Calculated properties

Calculations on the (010) surface of AlH3 in Pnnm (3.7 Å film) with GGA-PBE yield an ionization potential of 6.19 eV. With LDA, we obtain for the (11-20) surface of GaAl4As5 in R3m (8.1 Å film) an ionization potential of 5.35 eV. With HSE06@PBE, we obtain for a thortveitite-type indium pyrosilicate(110) slab (15.7-Å-thick slab) an ionization potential of 8.64 eV. Calculations on a sheet of alpha-V2O5 in Pmmn (2 layers) with r2SCAN+D3(BJ) yield an ionization potential of 9.15 eV. With HSE, we obtain for a sheet of BiSbS2I2 in Pmc21 (1 layer) an ionization potential of 6.76 eV. With LDA, we obtain for a 2D form of tetradymite-type Sb2SeTe2 (2 ML) an ionization potential of 5.01 eV. With HSE06@PBE, we obtain for the (10-10) surface plane of gallium niobium carbide (GaNbC2) in P6_3mc (5.9-Å-thick slab) an ionization potential of 3.60 eV. Calculations on the (111) surface plane of calcium osmium hydride (Ca2OsH6) in Fm-3m (8.3-Å-thick slab) with PBE0@PBE yield an ionization potential of 5.08 eV.